Computed values

Calculations on a substitutional Cl impurity (ClC) in C (Fd-3m) (charge +1) with PBEsol (remark: from a small supercell, whose images affect the defect strongly; the force constants are rough) yield an on-site force constant of Cl (softest direction) of 30.9 eV/Å², an on-site force constant of Cl (intermediate direction) of 30.9 eV/Å² and an on-site force constant of Cl (stiffest direction) of 32.4 eV/Å².